Crystal & Space group & Method & Result & measured \\
\hline
lanthanum oxide & #62 & r2SCAN & ΔH$_{f}$ -3.58 eV atom⁻¹ & La2O3 (hexagonal, P-3m1): formation enthalpy -428.7 kcal/mol (298.15 K) \\
N$_{3}$Sr$_{2}$Ta & #63 & r2SCAN & magnetic moment per atom 0.00 Bohr magnetons per atom & - \\